Computed values

We ran HSE06 on Cl substituting for N in Al6C3N2 [R-3m] (1 in 6) and found that its calculated occupied-unoccupied gap is 0.000 eV. We ran PBEsol on a neutral S vacancy in a sheet of titanium(IV) sulfide (TiS2) (48 atoms/cell) and found that its geometric thickness (center to center of the outermost atoms) is 3.020 Å, its mean outward relaxation of the nearest neighbours around the defect is 0.379 Å and its largest displacement magnitude among host-lattice atoms is 0.382 Å. We ran PBE+D3 on the (11-20) surface of In2NAs [P3m1] (7.7 Å film) and found that its CBM depth below vacuum is 4.50 eV. When the anti-CdI2-type dititanium oxide(10-10) surface (12.9 Å thick) is calculated with PBE, the average nearest-neighbor distance ⟨dNN⟩ is 2.093 Å, the z_max − z_min of the slab's atomic positions is 11.60 Å and the smallest interatomic separation is 2.001 Å. When the β-tin silicon(001) surface (7.9 Å thick) is calculated with BLYP (remark: doubtful: it includes the strain energy of another functional's geometry), the surface energy is 0.24 J m⁻². In the lab, Si (Fd-3m) shows a surface energy of 1.23 J/m² ({111} implied). We ran PBE on Si substituting for Ge (next to 4 Ge) in rhombohedral Sn3Ge5 [R3] (substituted fraction x = 1/20) and found that its density of electronic states g(E) within roughly 0.4 eV on either side of the Fermi level is 0.365 states/eV per atom. When the t-hafnia(100) surface (8.9 Å thick) is calculated with PBEsol, the surface energy is 1.62 J m⁻². We ran LDA on Mo substituting for W in hexagonal TaWSe4 [P-6m2] (substituted fraction x = 1/4) (remark: doubtful: it includes the strain energy of another functional's geometry) and found that its substitution energy E_sub is -0.49 eV. We ran vdW-DF-cx on the B1 rubidium chloride(001) surface (9.8 Å thick) and found that its E_vac − E_VBM is 5.81 eV. When hexagonal iron(II) selenide (FeSe) [P63mc] is calculated with PBE (remark: not the ground state), the net spin moment is 1.77 Bohr magnetons per atom. When Ga substituting for Sc in ScGeBiTe4 [R3m] (1 in 4) is calculated with r²SCAN+rVV10, the cell parameter a is 4.250 Å, the length of lattice vector c is 41.98 Å, the average distance from the dopant site to its 6 nearest neighbors is 3.254 Å and the relative change in volume per atom is 1.962 %. We ran PBE on the (11-20) surface of InGaAs2 [P3m1] (10.3 Å film) and found that its CBM depth below vacuum is 4.01 eV. When Sc3AlGa4O12 [R3] is calculated with SevenNet-l3i5 (machine-learned potential), the ΔHf is -2.56 eV per atom. When the rutile iridium dioxide(001) surface (7.9 Å thick) is calculated with PBE, the density of electronic states g(E) within roughly 0.2 eV on either side of the Fermi level is 0.865 states/eV per atom. When an isolated sheet of La2O2Bi2SeS3 is calculated with PBE, the average nearest-neighbor distance ⟨dNN⟩ is 2.559 Å, the geometric thickness (center to center of the outermost atoms) is 11.53 Å, the cell parameter a is 4.046 Å, the mean nearest-neighbor distance dNN(S) is 2.760 Å and the mean nearest-neighbor distance dNN(Se) is 2.641 Å. We ran PBEsol on a neutral native Si interstitial in tetragonal SnSiGe2 [P-4m2] (32 atoms/cell) and found that its largest displacement magnitude among host-lattice atoms is 0.188 Å. We ran r2SCAN on the orthorhombic Ga2NAs(100) surface [Pmn21] (3.6 Å thick) and found that its surface energy is 0.52 J m⁻². We ran HSE06@PBE on wurtzite aluminum arsenide [P63mc] and found that its calculated VBM–CBM gap is 2.40 eV. Experimentally, AlAs (F-43m) has a band gap of 2.15 eV (300 K). We ran r2SCAN on the orthorhombic In2AlP2Sb(010) surface [Imm2] (4.3 Å thick) and found that its average nearest-neighbor distance ⟨dNN⟩ is 2.462 Å, its z_max − z_min of the slab's atomic positions is 5.586 Å and its smallest interatomic separation is 2.363 Å. We ran mBJ on B substituting for C (next to 1 Si) in rhombohedral ZrSiC2 [R3m] (biaxially strained by +3.6% in the ordered crystal's own (0001) plane, 1 out of 14) and found that its net μ_spin per cell is 1 μB and its largest single-site spin moment (m_max) is 0.318 μB. When the tetragonal Pb2SnSe3(100) surface [I4/mmm] (6.4 Å thick) is calculated with LDA (remark: doubtful), the work function φ is 4.46 eV. We ran LDA on the monoclinic B3N2As(100) surface [C2/m] (10.8 Å thick) and found that its calculated VBM–CBM gap is 0.00 eV. When a neutral Si vacancy (site 1 of 4) in orthorhombic HfTiSi4 [Amm2] (30 atoms/cell) is calculated with PBE, the density of electronic states g(E) within roughly 0.4 eV on either side of the Fermi level is 0.295 states/eV per atom. We ran RPBE on the rhombohedral TaNb2N3(10-10) surface [R32] (8.8 Å thick) and found that its work function φ is 4.00 eV. We ran PBEsol on a (001)-oriented surface of tetragonal hafnium germanate (HfGeO4) [I41/a] (5.2 Å thick) and found that its E_vac − E_VBM is 7.45 eV. When an isolated sheet of AsSbBrCl2I3 is calculated with PBE0@PBE (remark: doubtful), the E_vac − E_VBM is 7.81 eV. We ran r2SCAN on the (11-20) surface of delta-WN [P-6m2] (7.2 Å film) and found that its work function φ is 4.53 eV. Experiment gives WN (phase not stated) a work function of 5 eV (capacitor top electrode material). When an isolated sheet of monoclinic bismuth tribromide (BiBr3) [C2/m] (1-layer-thick film) is calculated with PBEsol+D3(BJ) (remark: doubtful: it includes the strain energy of another functional's geometry), the ΔHf is -0.92 eV per atom. When D03 AlV3 is calculated with MS2, the volume is 13.7 A^3/atom. We ran PBE on the orthorhombic Mg3Zn2O5(001) surface [Immm] (15.1 Å thick) and found that its average nearest-neighbor distance ⟨dNN⟩ is 2.092 Å, its z_max − z_min of the slab's atomic positions is 13.43 Å and its smallest interatomic separation is 2.029 Å. When the monoclinic In3Al2GaN6(010) surface [Cm] (14.9 Å thick) is calculated with PBEsol, the E_vac − E_VBM is 5.20 eV. When a neutral S vacancy (site 2 of 4) in NbW3S8 [P-6m2] (36-atom cell) is calculated with PBE+D3(BJ), the mean outward relaxation of the nearest neighbours around the defect is -0.027 Å and the largest displacement magnitude among host-lattice atoms is 0.028 Å.